BeSe (P4/nmm), +1% uniaxial strain along [100] by HSE06+D3 → lowest optical phonon at the zone centre (negative if imaginary) 135.7 cm⁻¹
PdSn$_{2}$ (Fm$\bar{3}$m, no. 225) by PET-OMAD-S (machine-learned potential) → lowest optical phonon at the zone centre (negative if imaginary) 129.8 cm⁻¹